With PBE0-D3(BJ)/SMD//B3LYP-D4, we obtain for aqueous hydrolysis of the silicon–nitrogen bond by H2O in silicon nitride modeled as the Si(NH2)(OH)2-NHSiH3 cluster (neat H₂O, associative path, 3 added explicit H₂O) (remark: this method missed its lab check) a product-complex free energy at 25 °C, referenced to the free reactants of -30.6 kJ/mol. With r2SCAN-D4/SMD//B3LYP-D4, we obtain for the aqueous cleavage of the Si-O bond of Si(OH)3-OH by HF with acetic acid (3 further explicit waters, etchant at 1 mol/L, its parts already together, associative path) (remark: this method missed its lab check) a product-complex free energy at 25 °C, referenced to the free reactants of -9.5 kJ/mol.